Calculations on CaF2-type CoSi₂ (110) (5.7 Å thick layer) with PET-OMat-S (machine-learned potential) yield a surface energy of 1.64 J/m².
Calculations on La₂OSe₂ (P2₁/c, monoclinic) with PBEsol (remark: doubtful) yield a conduction-band effective mass of 1.36 mₑ.
Calculations on the (110) face of galena (PbS) (10.6 Å thick layer) with PBE yield an E_vac − E_CBM of 4.26 eV. As measured, PbS (Fm-3m) has an electron affinity of 4.6 eV (300 K).
With PET-OMat-S (machine-learned potential), we obtain for Fe2Co6PdPtNi6 (I-42m) a volume of 11.6 Å³/atom.
Calculations on a neutral Mo vacancy in WMoP2As2 (Cm) (36-atom cell) with PBEsol yield a density of electronic states g(E) within roughly 0.4 eV on either side of the Fermi level of 0.277 states/eV per atom.
Calculations on Li_Ag in AgZnPt₂ (P4/mmm, tetragonal) (1/8 substitution) with r2SCAN yield a density of electronic states g(E) within roughly 0.4 eV on either side of the Fermi level of 0.385 states/eV per atom.
Calculations on a freestanding sheet of WSSe with revPBE (remark: doubtful) yield a valence band maximum below the vacuum level of 5.58 eV.
With MS2, we obtain for the (0001) surface of hcp Al (P63/mmc) (11.7 Å film) (remark: doubtful: it includes the strain energy of another functional's geometry) a surface energy of 0.92 J/m². When Al (Fm-3m) is measured, the mean surface energy is 0.98 J/m² (crystal-vapor).
With revTPSS, we obtain for alpha-PbF2 (Pnma) a theoretical Eg (direct) of 4.543 eV. As measured, PbF2 (CaF2 type, Fm-3m) has a band gap of 5.0 eV (approximate).
Calculations on MgZn4S3O2 (Imm2) with MACE-MPA-0 (machine-learned potential) yield a volume of 16.9 Å³/atom.
With PBE+D3(BJ), we obtain for a freestanding sheet of SnMg₂Br₆ (C2/m, monoclinic) (2-layer) an energy of cleavage of 0.20 J/m².
Calculations on a (111)-oriented film of Tl₃Th (around 11 angstroms thick, outermost thorium swapped out for lutetium) with rev-vdW-DF2 (remark: doubtful) yield a work function φ of 4.18 eV.